Crystal, Space group, System, Theory, Remark, "Shortest P–N separation, defect charge +4 [Å]", Magnitude of the P displacement from its lattice site for defect charge +4 [Å], "Shortest P–N separation, defect charge +3 [Å]", Magnitude of the P displacement from its lattice site for defect charge +3 [Å], "Shortest P–N separation, defect charge 0 [Å]", Magnitude of the P displacement from its lattice site for defect charge 0 [Å]
orthorhombic tantalum(V) nitride (Ta3N5), Cmcm, "P(Ta) defect, on the 8f site with 6 N neighbours at a mean 2.09 Å", DD-RSH-CAM, this charge state isn't settled, 1.61, 0.73, 1.61, 0.63, 1.65, 0.29